Calculated properties

We ran r2SCAN+rVV10 on a CuInP2S6-type monolayer of AgBiP2Se6 in its polar form (the polar form is taken with its dipole pointing up, in an applied vertical field D/ε0, positive upward, atoms held fixed, steps are vacuum above minus below, without the applied field's own drop) (remark: not checked against measurements) and found that its ΔV at D/ε_0 = 2 V/nm is 1192.8 mV.